DFT-r2SCAN run on Al2GaZnSr in I4mm finished: G = 54.1 GPa, modulus of elasticity = 127 GPa, Poisson's ratio ν = 0.17, crystallographic density Dx = 4.49 g cm⁻³, bulk modulus B = 63.9 GPa, universal anisotropic index = 0.10